First-principles data

Ag2 Li1 S3 Sb1 (space group Cc) by r2SCAN+rVV10 → mass density 4.97 g cm⁻³, E_coh per atom 3.33 eV atom⁻¹
TaVH2Se4 (space group P-6m2) by r2SCAN+rVV10 → mass density 7.01 g cm⁻³, energy above the convex hull of competing phases 36 meV per atom, E_coh per atom 4.31 eV atom⁻¹
F8 In1 Pa1 (space group P-4) by r2SCAN+rVV10 → mass density 6.97 g cm⁻³, E_coh per atom 5.22 eV atom⁻¹
Ga1 Mn3 (space group Pm-3m) by r2SCAN → mass density 6.83 g cm⁻³, energy above the convex hull of competing phases 28 meV per atom, E_coh per atom 3.26 eV atom⁻¹, N(E_F) 0.73 per eV per atom; vs experiment: Ga1 Mn3 (tetragonal, I4/mmm): density = 7.184 g/cm³ (300 K, from X-ray cell)
Zr5GeSb3 (space group P63/mcm) by PBE → mass density 7.74 g cm⁻³, energy above the convex hull of competing phases -62 meV per atom, E_coh per atom 5.56 eV atom⁻¹, N(E_F) 0.52 per eV per atom
silicon chloride trifluoride (space group R3m) by r2SCAN+rVV10 → mass density 2.06 g cm⁻³, energy above the convex hull of competing phases 27 meV per atom, E_coh per atom 4.66 eV atom⁻¹
LiMo3AsS5 (space group Cmc21) by r2SCAN → mass density 4.76 g cm⁻³, energy above the convex hull of competing phases 19 meV per atom, E_coh per atom 4.53 eV atom⁻¹
LaRhGe (space group Pnma) by r2SCAN → mass density 8.52 g cm⁻³, energy above the convex hull of competing phases 30 meV per atom, E_coh per atom 5.37 eV atom⁻¹, N(E_F) 0.305 per eV per atom
Cd1 Ru1 Zr2 (space group P4/mmm) by r2SCAN → mass density 8.43 g cm⁻³, E_coh per atom 5.06 eV atom⁻¹, N(E_F) 0.61 per eV per atom
Cr1 O4 Pr1 Sr1 (space group I4mm) by r2SCAN+U → mass density 6.22 g cm⁻³, energy above the convex hull of competing phases -21 meV per atom
Al5 Ni7 Ti3 (space group R3m) by PBE → mass density 5.74 g cm⁻³, E_coh per atom 4.98 eV atom⁻¹, N(E_F) 0.62 per eV per atom
Au1 Ni4 Pt1 (space group P4/mmm) by r2SCAN → mass density 13.74 g cm⁻³, energy above the convex hull of competing phases 91 meV per atom, E_coh per atom 4.59 eV atom⁻¹, N(E_F) 0.82 per eV per atom
Cr3 O13 Th2 (space group R32) by r2SCAN+U → mass density 3.87 g cm⁻³, energy above the convex hull of competing phases 89 meV per atom
Cd1 F6 Pb1 (space group R-3) by r2SCAN → mass density 5.76 g cm⁻³, energy above the convex hull of competing phases -21 meV per atom, E_coh per atom 3.39 eV atom⁻¹
Hf1 Sc1 Ti1 (space group Pmmn) by r2SCAN → mass density 7.06 g cm⁻³, E_coh per atom 4.98 eV atom⁻¹, N(E_F) 0.84 per eV per atom
Hf2 Sb3 Sn1 Zr3 (space group Cmcm) by r2SCAN → mass density 9.35 g cm⁻³, energy above the convex hull of competing phases 19 meV per atom, E_coh per atom 5.18 eV atom⁻¹, N(E_F) 0.57 per eV per atom
CsInCl2 (space group R-3m) by r2SCAN+rVV10 → mass density 3.65 g cm⁻³, E_coh per atom 3.11 eV atom⁻¹
Br1 O4 Tm3 (space group Cmcm) by PBE → mass density 8.08 g cm⁻³, energy above the convex hull of competing phases 5 meV per atom
Ba2 Cu1 F6 (space group Cmce) by r2SCAN → mass density 5.56 g cm⁻³, energy above the convex hull of competing phases 5 meV per atom, E_coh per atom 4.90 eV atom⁻¹
I6 Pb2 Pt1 (space group C2/m) by r2SCAN+rVV10 → mass density 6.09 g cm⁻³, energy above the convex hull of competing phases 91 meV per atom, E_coh per atom 2.79 eV atom⁻¹
Cs2 Cu3 F12 Li1 (space group R-3m) by r2SCAN → mass density 4.43 g cm⁻³, energy above the convex hull of competing phases -20 meV per atom, E_coh per atom 3.62 eV atom⁻¹
B6 Mo2 Ta1 (space group P6/mmm) by PBE → mass density 9.02 g cm⁻³, energy above the convex hull of competing phases 96 meV per atom, E_coh per atom 6.89 eV atom⁻¹, N(E_F) 0.42 per eV per atom
CsKCl2 (space group R-3m) by PBE → mass density 2.65 g cm⁻³, energy above the convex hull of competing phases 13 meV per atom, E_coh per atom 3.10 eV atom⁻¹
BeCo2OF4 (space group I41/amd) by r2SCAN+U → mass density 3.97 g cm⁻³, energy above the convex hull of competing phases 101 meV per atom
B2 Ba3 O12 Ta3 (space group P-62m) by r2SCAN → mass density 7.09 g cm⁻³, energy above the convex hull of competing phases 142 meV per atom, E_coh per atom 6.77 eV atom⁻¹, N(E_F) 0.30 per eV per atom
zinc blende manganese monotelluride by r2SCAN+rVV10 → mass density 4.91 g cm⁻³, energy above the convex hull of competing phases 29 meV per atom, E_coh per atom 3.52 eV atom⁻¹; vs experiment: MnTe (P63/mmc): cohesive energy = 585 kJ/mol (heats of formation); MnTe (hexagonal, P63/mmc): density = 6 g/cm³ (298 K)
Ag1 Pd2 Si1 (space group Cmcm) by r2SCAN → mass density 9.55 g cm⁻³, energy above the convex hull of competing phases 93 meV per atom, E_coh per atom 4.35 eV atom⁻¹, N(E_F) 0.30 per eV per atom
LiCoMnO4 (space group P4122) by r2SCAN+U → mass density 4.73 g cm⁻³, energy above the convex hull of competing phases -35 meV per atom
copper aluminum selenide (space group P-42c) by r2SCAN → mass density 4.78 g cm⁻³, energy above the convex hull of competing phases 6 meV per atom, E_coh per atom 3.88 eV atom⁻¹; vs experiment: CuAlSe2 (chalcopyrite, I-42d): density = 4.7 g/cm³
Au4 Cd1 Gd3 (space group Im-3m) by r2SCAN → mass density 12.54 g cm⁻³, E_coh per atom 4.03 eV atom⁻¹, N(E_F) 0.63 per eV per atom
MoSBr (space group F-43m) by r2SCAN → mass density 5.48 g cm⁻³, energy above the convex hull of competing phases -24 meV per atom, E_coh per atom 4.23 eV atom⁻¹
Mg2 Mn1 O6 W1 (space group R3) by r2SCAN+U → mass density 5.87 g cm⁻³, energy above the convex hull of competing phases 20 meV per atom